Computed values

* indium gallium zinc oxide [R3m], iridium incorporated on the indium sublattice, ordered host, defect in charge state 0: DFT (r2SCAN) on-site force constant of Ir (softest direction) 29.6 eV/Å², on-site force constant of Ir (intermediate direction) 36.0 eV/Å², on-site force constant of Ir (stiffest direction) 36.0 eV/Å²